Calculated properties

- AlB5As6 in Amm2, no. 38: PET-OMat-S+D3(BJ) (machine-learned potential) lowest optical phonon at the zone centre (negative if imaginary) -150.9 cm⁻¹
- Co2Cu2InTl in P-6m2, no. 187: PET-OMat-S (machine-learned potential) lowest optical phonon at the zone centre (negative if imaginary) -46.42 cm⁻¹
- Fe2PtPd in Pmmm: PET-OMat-S (machine-learned potential) lowest optical phonon at the zone centre (negative if imaginary) 88.70 cm⁻¹
- ordered W0.5Mo0.5SeTe in P-6m2, no. 187: MACE-MPA-0+D3(BJ) (machine-learned potential) lowest optical phonon at the zone centre (negative if imaginary) 24.71 cm⁻¹
- gallium antimonide, -1.5% strain applied along the [111] axis: LDA lowest optical phonon at the zone centre (negative if imaginary) 229.9 cm⁻¹
- cubic perovskite cesium lead tribromide, shear strain of +1.8% between the [110] and [001] directions: PBE+D3 lowest optical phonon at the zone centre (negative if imaginary) 32.09 cm⁻¹
- ordered Si0.75Sn0.25 in P-4m2, no. 115, (001) in-plane biaxial strain of -1.6%: r2SCAN lowest optical phonon at the zone centre (negative if imaginary) 103.5 cm⁻¹
- CuCoPtNi in Pmmm, no. 47: PET-OMat-S (machine-learned potential) lowest optical phonon at the zone centre (negative if imaginary) 127.5 cm⁻¹